Computed values

| Crystal | Space group | System | Theory | Remark | ⁵⁵Mn NQCC (eQV_zz/h) [MHz] |
|---|---|---|---|---|---|
| boron nitride (BN) | F-43m | substitutional Mn impurity at the B site, charge +2, spin 1, about Td symmetry, nucleus: Mn with 4 N at 1.73 Å, part of the defect and with the most spin | r²SCAN on HSE06 geometries | not checked against measurements | 0.00 |
| HfZrO4 | Pc | Mn on Hf's site, polar orthorhombic phase, Hf and Zr in alternate (001) planes, charge +1, spin 2, about C1 symmetry, nucleus: Mn with 6 O at 1.87 to 1.99 Å, part of the defect and with the most spin | r²SCAN on HSE06 geometries | not checked against measurements; a state with opposed spins is lower; the ground state is unsure | -10.9 |
| gallium nitride (GaN) | - | substitutional Zn impurity at the Ga site next to a substitutional Mn impurity at the Ga site, charge -1, spin 2, about Cs symmetry, nucleus: Mn with 4 N at 1.89 to 2.01 Å, part of the defect and with the most spin | PBEsol on HSE06 geometries | not checked against measurements; the sign means little, as η is near 1 | 25.9 |
| sinoite (disilicon dinitride oxide) | - | substitutional Mn impurity at the Si site, charge +1, spin 1, about C1 symmetry, nucleus: Mn with 1 O at 1.68 Å and 3 N at 1.75 to 1.76 Å, part of the defect and with the most spin | r²SCAN on HSE06 geometries | not checked against measurements | 17.4 |
| hexagonal La2O3 | P-3m1 | Mn on La's site, charge 0, spin 2, about C1 symmetry, nucleus: Mn with 4 O at 1.89 to 1.93 Å, part of the defect and with the most spin | PBEsol on HSE06 geometries | not checked against measurements | 72.7 |
| MgO | Fm-3m | Mn on Mg's site, charge +2, spin 3/2, about Oh symmetry, nucleus: Mn with 6 O at 1.93 Å, part of the defect and with the most spin | r²SCAN on HSE06 geometries | not checked against measurements | 0.00 |